[DFT (PBEsol)] Ba5Al6 (space group P-6m2): second-order elastic constant C33 = 60.74 GPa, second-order elastic constant C44 = 12.78 GPa, ν_H = 0.250, polycrystalline P-wave velocity = 3.627 km s⁻¹, v_t (polycrystal) = 2.095 km s⁻¹, Debye temperature from elastic constants = 220.6 K
[HSE06 hybrid DFT] TaNi7 (space group P-6m2): second-order elastic constant C33 = 400.1 GPa, second-order elastic constant C44 = 66.10 GPa, ν_H = 0.332, polycrystalline P-wave velocity = 5.544 km s⁻¹, v_t (polycrystal) = 2.783 km s⁻¹, Debye temperature from elastic constants = 415.0 K
[r2SCAN meta-GGA] MgHfBi (space group P4/nmm): second-order elastic constant C33 = 136.6 GPa, second-order elastic constant C44 = 31.71 GPa, ν_H = 0.264, polycrystalline P-wave velocity = 3.589 km s⁻¹, v_t (polycrystal) = 2.033 km s⁻¹, Debye temperature from elastic constants = 234.0 K
[rev-vdW-DF2] rhombohedral ThOI2 (space group R3m): second-order elastic constant C33 = 34.51 GPa, second-order elastic constant C44 = 7.52 GPa, ν_H = 0.293
[DFT (PBEsol)] YLuSb (space group P4/nmm), on the lattice of YScSb: second-order elastic constant C33 = 193.8 GPa, second-order elastic constant C44 = 38.91 GPa, ν_H = 0.279, polycrystalline P-wave velocity = 4.190 km s⁻¹, v_t (polycrystal) = 2.319 km s⁻¹, Debye temperature from elastic constants = 263.8 K
[r2SCAN+D3(BJ)] NbW3Se7Te (space group P3m1): second-order elastic constant C33 = 53.86 GPa, second-order elastic constant C44 = 15.13 GPa, ν_H = 0.241
[rVV10] trigonal Sn2SiSSe5 (space group P3m1): second-order elastic constant C33 = 33.66 GPa, second-order elastic constant C44 = 9.39 GPa, ν_H = 0.293
[HSE06 hybrid DFT] rhombohedral AlZn2Ba4 (space group R-3m): second-order elastic constant C33 = 28.44 GPa, second-order elastic constant C44 = 10.66 GPa, ν_H = 0.222, polycrystalline P-wave velocity = 2.638 km s⁻¹, v_t (polycrystal) = 1.578 km s⁻¹, Debye temperature from elastic constants = 151.5 K
[r2SCAN meta-GGA] trigonal TiW3C2Ge2 (space group P3m1), with the lattice vectors of Nb3TiC2Ge2: second-order elastic constant C33 = 227.3 GPa, second-order elastic constant C44 = 87.66 GPa, ν_H = 0.307, polycrystalline P-wave velocity = 4.713 km s⁻¹, v_t (polycrystal) = 2.487 km s⁻¹, Debye temperature from elastic constants = 342.8 K
[r2SCAN meta-GGA] tetragonal Cu2Pt5Zr (space group I4/mmm): second-order elastic constant C33 = 260.3 GPa, second-order elastic constant C44 = 117.3 GPa, ν_H = 0.337, polycrystalline P-wave velocity = 4.470 km s⁻¹, v_t (polycrystal) = 2.218 km s⁻¹, Debye temperature from elastic constants = 301.4 K
[r2SCAN meta-GGA] LiAgSc2Se4 (space group I-4): second-order elastic constant C33 = 50.10 GPa, second-order elastic constant C44 = 13.02 GPa, ν_H = 0.391, polycrystalline P-wave velocity = 3.609 km s⁻¹, v_t (polycrystal) = 1.526 km s⁻¹, Debye temperature from elastic constants = 171.2 K
[r2SCAN meta-GGA] trigonal Bi2ZrHf3P2 (space group P3m1): second-order elastic constant C33 = 200.3 GPa, second-order elastic constant C44 = 103.7 GPa, ν_H = 0.256, polycrystalline P-wave velocity = 4.428 km s⁻¹, v_t (polycrystal) = 2.538 km s⁻¹, Debye temperature from elastic constants = 302.1 K
[HSE06 hybrid DFT] tetragonal Al4Cu3Ru (space group P4/mmm): second-order elastic constant C33 = 175.2 GPa, second-order elastic constant C44 = 105.1 GPa, ν_H = 0.324, polycrystalline P-wave velocity = 5.902 km s⁻¹, v_t (polycrystal) = 3.013 km s⁻¹, Debye temperature from elastic constants = 425.7 K
[HSE06 hybrid DFT] Ba2CoLiN (space group P4/mmm): second-order elastic constant C33 = 221.0 GPa, second-order elastic constant C44 = 17.65 GPa, ν_H = 0.265, polycrystalline P-wave velocity = 4.151 km s⁻¹, v_t (polycrystal) = 2.347 km s⁻¹, Debye temperature from elastic constants = 269.5 K
[r2SCAN meta-GGA] trigonal MgCd5Se4Te2 (space group P3m1): second-order elastic constant C33 = 76.55 GPa, second-order elastic constant C44 = 12.50 GPa, ν_H = 0.358, polycrystalline P-wave velocity = 3.554 km s⁻¹, v_t (polycrystal) = 1.670 km s⁻¹, Debye temperature from elastic constants = 179.1 K
[GFN1-xTB (tight binding)] rhombohedral B3N2As (space group R32) (remark: doubtful: it relaxed to a cell whose proportions differ from the given one's by over 8%): second-order elastic constant C33 = 47.40 GPa, second-order elastic constant C44 = 3.80 GPa, ν_H = 0.270
[DFT (PBEsol)] Al5WCo4 (space group P4/mmm): second-order elastic constant C33 = 199.6 GPa, second-order elastic constant C44 = 136.7 GPa, ν_H = 0.307, polycrystalline P-wave velocity = 6.334 km s⁻¹, v_t (polycrystal) = 3.343 km s⁻¹, Debye temperature from elastic constants = 485.7 K
[DFT (PBEsol)] rhombohedral GeSi8C (space group R3m): second-order elastic constant C33 = 224.3 GPa, second-order elastic constant C44 = 55.58 GPa, ν_H = 0.254, Vickers hardness H_V from an empirical formula = 8.575 GPa, polycrystalline P-wave velocity = 7.825 km s⁻¹, v_t (polycrystal) = 4.496 km s⁻¹
[r2SCAN meta-GGA] rhombohedral Sc3Ra2BaSi3H3 (space group R3): second-order elastic constant C33 = 35.42 GPa, second-order elastic constant C44 = 25.21 GPa, ν_H = 0.288, polycrystalline P-wave velocity = 3.784 km s⁻¹, v_t (polycrystal) = 2.066 km s⁻¹, Debye temperature from elastic constants = 233.4 K
[DFT (PBEsol)] Eu2Zn2GeSn (space group P-6m2): second-order elastic constant C33 = 43.37 GPa, second-order elastic constant C44 = 50.90 GPa, max. atomic spin moment m_s = 6.799 Bohr magnetons, ν_H = 0.207, polycrystalline P-wave velocity = 3.630 km s⁻¹, v_t (polycrystal) = 2.207 km s⁻¹
[r2SCAN meta-GGA] hexagonal Pd2ZrLi (space group P63/mmc): second-order elastic constant C33 = 224.8 GPa, second-order elastic constant C44 = 42.05 GPa, ν_H = 0.342, polycrystalline P-wave velocity = 4.764 km s⁻¹, v_t (polycrystal) = 2.334 km s⁻¹, Debye temperature from elastic constants = 305.9 K
[HSE06 hybrid DFT] AuInS2 (space group P42/m): second-order elastic constant C33 = 53.03 GPa, second-order elastic constant C44 = 3.03 GPa, ν_H = 0.248, polycrystalline P-wave velocity = 1.686 km s⁻¹, v_t (polycrystal) = 0.975 km s⁻¹, Debye temperature from elastic constants = 99.52 K
[r2SCAN meta-GGA] tetragonal ordered Ge0.625Si0.375 (space group P-4m2): second-order elastic constant C33 = 142.3 GPa, second-order elastic constant C44 = 73.16 GPa, ν_H = 0.205, Vickers hardness H_V from an empirical formula = 9.181 GPa, polycrystalline P-wave velocity = 6.189 km s⁻¹, v_t (polycrystal) = 3.770 km s⁻¹
[r2SCAN meta-GGA] hexagonal GaIrTi (space group P63/mmc): second-order elastic constant C33 = 265.2 GPa, second-order elastic constant C44 = 22.11 GPa, ν_H = 0.390, polycrystalline P-wave velocity = 4.741 km s⁻¹, v_t (polycrystal) = 2.014 km s⁻¹, Debye temperature from elastic constants = 276.5 K